Ga7AlSb8 [F-43m] by HSE06 -> highest vibration at Γ, without the longitudinal shift, in HSE06 322 cm⁻¹, strength of the strongest infrared line in HSE06 1519 km/mol per formula unit, strength per volume of all the infrared lines in HSE06 4.32 km/mol per Å³, share of the strongest infrared line in the strength of all, in HSE06 76 %, frequency of the strongest infrared line in HSE06 223 cm⁻¹
Cu2Ag3 [P4/nmm] by r2SCAN -> magnetic moment 0.0 μB/atom
Ho6HgSe4 [Cmcm] by r2SCAN, with independent particles -> film's extinction coefficient k at 365 nm 1.38, film's refractive index n at 365 nm 1.95
Al3PdSi2Y3 [P-62m, hexagonal] by r2SCAN -> density 4.86 g/cm³, energy above competing phases -26 meV/atom, cohesive energy 4.91 eV/atom, states at Fermi level 0.37 per eV per atom
NaS2Y [R-3m, rhombohedral] by r2SCAN+rVV10 -> magnetic moment 0.0 μB/atom
CaFe3O5 [Cmcm, orthorhombic] by r2SCAN -> density 5.06 g/cm³, energy above competing phases 21 meV/atom, cohesive energy 5.35 eV/atom
MnPt2Se6(201) slab [C2/m, monoclinic] by r2SCAN -> surface energy 0.3 J/m2
Rh2O3(II)-type In2O3 by r2SCAN -> lattice thermal conductivity in its best direction at 300 K by the Boltzmann equation in r2SCAN 11.97 W/(m K)
KLiTe [P4/nmm, tetragonal] by r2SCAN -> magnetic moment 0.0 μB/atom
IrSb2 [P21/c], temperature: 600 by HSE06 -> lattice thermal conductivity in its best direction at 600 K by the Boltzmann equation in HSE06 11.37 W/(m K), mean lattice thermal conductivity with one isotope of each element at 600 K by the Boltzmann equation in HSE06 10.56 W/(m K), share of the heat-carrying phonons' scattering that is by four-phonon collisions at 600 K by the Boltzmann equation in HSE06 5.8 %, free path beyond which half of the heat is carried at 600 K by the Boltzmann equation in HSE06 56.7 nm, lattice thermal conductivity along a at 600 K by the Boltzmann equation in HSE06 10.20 W/(m K), lattice thermal conductivity along b at 600 K by the Boltzmann equation in HSE06 10.97 W/(m K)
Ba2CaRh [C2/m, monoclinic] by r2SCAN+rVV10 -> bulk modulus 13 GPa
Gd2MoO6 [C2/c, monoclinic] by r2SCAN+U+rVV10 (remark: the magnetic order is undecided) -> magnetic moment 0.0 μB/atom
AsSc4Se3 [Pm-3m, cubic] by phonons alone in r2SCAN, at 300 K -> mean free path of electrons at 300 K in r2SCAN 4.1 nm
Ca2N2Nb [P-3m1, trigonal] by r2SCAN+rVV10 -> magnetic moment 0.0 μB/atom
GePtZn [F-43m, cubic] by r2SCAN -> volume 17 Å³/atom
LaO4Sr [Cm, monoclinic] by HSE06 -> calculated band gap 1.8 eV